Calculated properties

H-covered Ge(111) with one adatom bound to each topmost Ge, etch step (*Ge)SiF3 + H2O(g) → *GeH + SiF3(OH)(g) (H2O breaking the last Si-Ge back bond), A_cell = 1.25 nm² by HSE06-D3(BJ)//r2SCAN+rVV10 (remark: its k-points omit Γ, so the gap may be too wide) → calculated band gap of the thin slab before the reaction step, including surface states 1.82 eV, pre-reaction highest occupied energy level of the slab with respect to vacuum -5.27 eV, lowest unoccupied orbital energy of the initial slab on the absolute vacuum scale -3.45 eV, calculated gap between the highest occupied and lowest unoccupied levels of the thin slab at the TS, including surface states 1.80 eV, calculated electronic band gap of the thin slab model at the end of the step, including surface states, with any evolved gas removed 1.82 eV, top of the slab's occupied states relative to vacuum at the end of the step, with any evolved gas removed -4.87 eV
pristine (10-10) facet of hexagonal wurtzite ZnO, etch step SOCl2(g) → Cl (on 2 Zn) + SOCl (on 1 O and 1 Zn), with the surface's Zn-O formed, and Zn-O parted (SOCl2 breaking its S-Cl bond), A_cell = 1.34 nm² by HSE06-D3(BJ)//r2SCAN+rVV10 → calculated band gap of the thin slab before the reaction step, including surface states 2.51 eV, pre-reaction highest occupied energy level of the slab with respect to vacuum -6.72 eV, lowest unoccupied orbital energy of the initial slab on the absolute vacuum scale -4.22 eV
Si0.5Ge0.5(100)-(2×1), with one H on each dimer atom, etch step H2O2(g) → H2O (near the surface, with no covalent bond to it) + O (on the site's neighbour Ge and a further Ge), with the surface's Ge-Ge parted (the first reaction of H2O2 near the Si-Ge back bond of (*Ge)(*GeH)(*Si)SiH), near the site: one Ge that starts bonded to Si at 2.40, Ge at 2.43, Ge at 2.45 and Ge at 2.45 Å, 1.22 nm² cell by r2SCAN+rVV10 (remark: a structure isn't fully relaxed; its k-points omit Γ, so the gap may be too wide; one random arrangement of the alloy) → calculated gap between the highest occupied and lowest unoccupied levels of the thin slab with adsorbed products, including surface states 0.26 eV
AlN(10-10) slab whose top Al atoms each carry one OH and whose top N atoms each carry one H, reaction O-H* + TiCl4 → O-TiCl3* + HCl (first ligand exchange), A_cell = 0.93 nm² by HSE06-D3(BJ)//r2SCAN+rVV10 (remark: other bonds change too) → calculated gap between the highest occupied and lowest unoccupied levels of the reacted thin slab (surface states included, any gaseous product removed) 4.42 eV, highest occupied orbital energy E_HOMO of the reacted slab (vacuum level at zero, any gaseous product desorbed) -8.34 eV, slab LUMO energy relative to vacuum after the reaction step (any gaseous product removed) -3.93 eV
(0001)-oriented β-Si3N4 covered by NH2 and NH species at respective areal densities of 6.0 and 6.0 per nm², etch step (*N)2SiF2 + PF3(g) → (*N)SiF3 + *N(PF2) (PF3 breaking the Si-N back bond; once the site has reacted with 1 HF; the site also has a dative bond to *NH2), A_cell = 1.50 nm² by r2SCAN+rVV10 (remark: other bonds change too) → calculated gap between the highest occupied and lowest unoccupied levels of the thin slab with adsorbed products, including surface states 4.02 eV
α-cristobalite SiO2(101) at a hydroxyl coverage of 4.9 nm⁻² (one OH per silanol Si), reaction O-SiH2Me* + NH3 → O-SiHMe(NH2)* + H2 (co-reactant's ligand exchange; following O-H* + SiH3Me → O-SiH2Me* + H2; the grafted Si is bonded to one O of the surface), A_cell = 1.63 nm² by HSE06-D3(BJ)//r2SCAN+rVV10 → calculated thin-slab band gap including surface states before the reaction 7.32 eV, vacuum-aligned highest occupied eigenvalue of the initial slab -8.61 eV, position of the initial slab's lowest empty electronic state relative to E_vac -1.29 eV, calculated gap between the highest occupied and lowest unoccupied levels of the thin slab at the transition state (surface states included) 5.67 eV, calculated gap between the highest occupied and lowest unoccupied levels of the reacted thin slab (surface states included, any gaseous product removed) 6.84 eV, highest occupied orbital energy E_HOMO of the reacted slab (vacuum level at zero, any gaseous product desorbed) -7.83 eV